DFT results

According to r²SCAN+U+rVV10 shifted to the HSE06 gap, KCuCoCl$_5$ in C2/c has a RI (long-wavelength limit) of 1.86, an optical dielectric constant of 3.46, an index of refraction n for 589 nm light of 2.03, a static electronic birefringence of 0.263, an optical birefringence at 589 nm of 0.527 and a lowest photon energy with direct absorption coefficient α$_{dir}$ ≥ 1 μm⁻¹ of 2.28 eV. At the r²SCAN shifted to the HSE06 gap level, FeGeSe in P21/c shows a RI (long-wavelength limit) of 4.07, an optical dielectric constant of 16.6, an index of refraction n for 589 nm light of 4.84, a static electronic birefringence of 0.251, an optical birefringence at 589 nm of 0.668 and a lowest photon energy with direct absorption coefficient α$_{dir}$ ≥ 1 μm⁻¹ of 1.53 eV.